## reaction IrH(CO)₃* + H* → Ir(CO)₃* + H₂* on the Ir(111) surface
RPBE//rev-vdW-DF2 results
remark: this method puts whole depositions too far uphill
reaction energy (each species adsorbed separately): 0.63 eV

## surface reaction RuF₅(ads) + SiCl₃(ads) → RuF₄(ads) + SiCl₃F(ads) on the Ru/Si-terminated (110) surface of CsCl-type RuSi
optB88-vdW//rev-vdW-DF2 results
remark: this method puts whole depositions too far uphill
reaction energy (each species adsorbed separately): -0.10 eV